Calculated properties

## monoclinic Ni5Si3 (C2/c), (20-1) face, spin-unpolarized
r2SCAN results
surface energy γ: 1.9 J m-2

## Ti4Re3 (I4/mmm)
PBEsol results
B0: 198 GPa

## TlSrSn2O6 (Fm-3m)
G₀W₀@r2SCAN results
quasiparticle band narrowing at the Fermi energy (G₀W₀ on top of r²SCAN): -8 %
occupied quasiparticle bandwidth from one-shot GW on r2SCAN: 9.96 eV
Z(EF) from r2SCAN-based G0W0: 0.56

## hexagonal BaLiSb (P63/mmc)
r2SCAN+rVV10 results
ρ: 4.65 g/cm3
decomposition energy ΔEd (compound minus competing phases): -70 meV per atom
energy of cohesion: 3.35 eV/atom